{"formula": "B2 F8 Rb1 Tl1", "sg": "R-3m", "xc": "r2SCAN shifted to the HSE06 gap + SOC", "onset of direct absorption at 1 per μm [eV]": 7.25, "computed onset above band gap [eV]": 0.49, "onset of direct absorption at 10 per μm [eV]": 7.25, "direct absorption at 589 nm [per μm]": 0.00, "efficiency of an ideal solar cell 0.5 μm thick by direct absorption [%]": 0.0}
{"formula": "CaAl2S4", "sg": "Pnma", "xc": "r2SCAN shifted to the HSE06 gap", "onset of direct absorption at 1 per μm [eV]": 4.25, "computed onset above band gap [eV]": 0.36, "onset of direct absorption at 10 per μm [eV]": 4.92, "direct absorption at 589 nm [per μm]": 0.00, "efficiency of an ideal solar cell 0.5 μm thick by direct absorption [%]": 0.0}
{"formula": "As1 H2 O4 Tl1", "sg": "I-42d", "xc": "r2SCAN shifted to the HSE06 gap", "onset of direct absorption at 1 per μm [eV]": 5.59, "computed onset above band gap [eV]": 0.14, "onset of direct absorption at 10 per μm [eV]": 5.60, "direct absorption at 589 nm [per μm]": 0.00, "efficiency of an ideal solar cell 0.5 μm thick by direct absorption [%]": 0.0}
{"formula": "C14H18Cl2N6O6", "sg": "P-1", "xc": "r2SCAN+rVV10 shifted to the HSE06 gap", "onset of direct absorption at 1 per μm [eV]": 4.45, "computed onset above band gap [eV]": 0.07, "onset of direct absorption at 10 per μm [eV]": 4.64, "direct absorption at 589 nm [per μm]": 0.00, "efficiency of an ideal solar cell 0.5 μm thick by direct absorption [%]": 0.0}